Computed values

1. MoSi2 thermal ALD using Mo(C6H6)2 first, SiCl4 second and H2 third, on the Mo/Si-terminated tetragonal MoSi2(110) substrate, doses: 10 Pa for 2 s then 100 Pa for 10 s then 100 Pa for 10 s, with 5 s purges: a mean-field microkinetic model on RPBE//rev-vdW-DF2 (worse than guessing on published processes) (remark: this model missed its lab check; the model has no sink for the precursor's carbon, so any that stays limits growth; no growth of MoSi2; that may be false, as this functional puts deposition too far uphill) net Mo gain per ALD cycle at a substrate temperature of 100 °C 0.00 atoms/nm², net Si gain per ALD cycle at a substrate temperature of 100 °C -0.10 atoms/nm², net Mo gain per ALD cycle at a substrate temperature of 200 °C 0.00 atoms/nm², net Si gain per ALD cycle at a substrate temperature of 200 °C 0.00 atoms/nm², net Mo gain per ALD cycle at a substrate temperature of 300 °C 0.00 atoms/nm², net Si gain per ALD cycle at a substrate temperature of 300 °C 0.00 atoms/nm²
2. thermal molybdenum ALD on Mo(111) with (EtC6H5)2Mo pulsed first and NH3 second, doses: 10 Pa for 2 s then 100 Pa for 10 s, with 5 s purges, PhEt: ethylbenzene: a mean-field microkinetic model on rev-vdW-DF2 (worse than guessing on published processes) (remark: this model missed its lab check; the precursor already loosens a ligand as it lands; the model has no sink for the precursor's carbon, so any that stays limits growth; saturation is unsure, as dense layers rebuild the surface; by-products leave only because the model's crowding weakens their binding; unlimited, CVD-like growth from an endless supply of gas, with solid MoC favoured; not yet steady) net Mo gain per ALD cycle at a substrate temperature of 200 °C 6.1 atoms/nm²